First-principles data

r²SCAN predicts that WPt$_3$ in I4/mmm, No. 139 has a states at the Fermi level of 0.67 per eV per atom. r²SCAN predicts that MgPd9Ga2 in P4/mmm has a states at the Fermi level of 0.89 per eV per atom. r²SCAN predicts that ordered Ta$_{0.5}$Nb$_{0.5}$Co$_2$ in F$\bar{4}$3m, No. 216 has a states at the Fermi level of 0.63 per eV per atom. r²SCAN gives BaAu in Cmcm a states at the Fermi level of 0.74 per eV per atom. r²SCAN predicts that ZrPtP in P$\bar{6}$m2, No. 187 has a states at the Fermi level of 0.57 per eV per atom. r²SCAN predicts that Cs$_2$AgPbF$_6$ in Fm$\bar{3}$m, No. 225 has a states at the Fermi level of 0.16 per eV per atom. r²SCAN predicts that Nb$_2$V$_2$Mo$_3$ in C2/m, No. 12 has a states at the Fermi level of 0.73 per eV per atom. r²SCAN predicts that MgMn4S8 in R-3m has a states at the Fermi level of 0.23 per eV per atom.